[PET-OMat-S (machine-learned potential)] Ba5Mg6 (No. 187): volume per atom = 40.2 A^3/atom
[PBEsol] Pb5ZnS3Te3 (P3m1) (remark: doubtful: the gap is so narrow that the bands may be inverted): electron band mass = 0.19 m0
[PBEsol] Ga2Hf2O7 (No. 12): enthalpy of formation = -2.59 eV per atom
[r²SCAN] GaNbO4 (P1), P1 order with 62% unlike pairs: enthalpy of formation = -2.54 eV per atom
[r²SCAN] Ta2Mo4C3 (C2/m), -2.4% biaxial strain in the (001) plane, other dimensions held: average nearest-neighbor distance = 2.103 angstrom, minimum first-shell coordination distance d_min of C = 2.087 angstrom, maximum first-shell bond length around carbon = 2.139 angstrom
[OFR2] Ta2SnS4Se2 (P3m1): mean density of states in a window of roughly ±0.2 eV centred on E_F = 0.690 states/eV per atom
[r²SCAN] Mg6MnO8 (Fm-3m), +1% uniaxial strain along [001], other dimensions held: calculated band gap E_g = 2.91 eV
[SCAN] MgPt4PdSb (P4/mmm): mean density of states in a window of roughly ±0.2 eV centred on E_F = 0.370 states/eV per atom